Simulation summary

interstitial hydrogen near the interface between nitrided SiO2 and 4H-SiC(11-20), amorphous SiO2 layer, 2.1 Å away from interface 1, bonded to 1 nitrogen when the charge is +1 and to 1 silicon when it is -1 / HSE06 (remark: one site in one model; its depth differs with its charge; this method missed its lab check) / thermodynamic charge-state transition energy (+1/-1) measured from the valence band top of 4H-SiC 2.70 eV / E_CBM − ε(+1/-1) in 4H-SiC 0.44 eV / ε(+1/-1) − E_VBM, a-SiO2 5.24 eV / E_C − E_t (+1/-1, a-SiO2) 2.23 eV